Simulation summary

compound & case & functional & remark & energy relative to the wurtzite film [meV per formula unit] \\
\hline
AlN in the flat-layer P6_3/mmc-type hexagonal structure (planarity imposed), with Zn on 16.7% and Zr on 16.7% of cation sites & epitaxially strained to the (0001) plane of the wurtzite phase at +1% biaxial strain, single Al32Zn8Zr8N48 SQS & r2SCAN+rVV10 & not checked against measurements & 253.5 \\
GaN in the flat-layer P6_3/mmc-type hexagonal structure (planarity imposed), with Ca on 8.33% and Si on 8.33% of cation sites & epitaxially strained to the (0001) plane of the wurtzite phase at +2% biaxial strain, single Ga40Ca4Si4N48 SQS & r2SCAN meta-GGA & not checked against measurements & 449.4 \\